Calculated properties

rubidium fluorosulfite (space group P21/m), (001)-plane biaxial strain: -1% | PBEsol (remark: doubtful: the result may have an error that comes from the set-up or the analysis) | electron effective mass m* 1.61 mₑ
Na6S5O (space group P31m) | PBEsol | electron effective mass m* 0.35 mₑ
Li2Co3NbO8 (space group R-3m), -1% uniaxial strain parallel to [1-100] | PBE (remark: doubtful) | electron effective mass m* 1.30 mₑ
NaLiAl2O4 (space group C2221) | PBEsol | electron effective mass m* 0.45 mₑ
SrCaO2 (space group Pnma) | LDA | electron effective mass m* 0.83 mₑ
scandium orthoaluminate (space group R32) | optB86b-vdW (remark: doubtful) | electron effective mass m* 1.95 mₑ
Sn2SSe (space group Pmn21), +0.5% uniaxial strain parallel to [001] | rev-vdW-DF2 | electron effective mass m* 0.18 mₑ
LuY2O4Cl (space group P4/mmm), P = 3 GPa | PBE | electron effective mass m* 0.52 mₑ
Al3As2Sb (space group I-4m2) | PBE+D3(BJ) | electron effective mass m* 0.14 mₑ
Al6P3As2Sb (space group P3m1) | PW91 (remark: doubtful) | electron effective mass m* 0.22 mₑ
SnSi3O8 (space group Pmmm), (001)-plane biaxial strain: +2% | PBEsol | electron effective mass m* 0.32 mₑ
NaLiNb2O6 (space group R3), +1.2% biaxial strain in the (0001) plane | rev-vdW-DF2 | electron effective mass m* 1.39 mₑ
Mg3ZnCd2S3Se3 (space group Cm), +3% uniaxial strain along [010], other dimensions held | GLLB-SC | electron effective mass m* 0.21 mₑ
ScBi2FeO6 (space group R3) | PBEsol (remark: not the ground state; doubtful) | electron effective mass m* 3.37 mₑ
ZrTiO4 (space group C2), on the lattice of ZrSnO4 | PBEsol | electron effective mass m* 1.29 mₑ
SnSiO4 (space group P21/c) | TPSS | electron effective mass m* 0.28 mₑ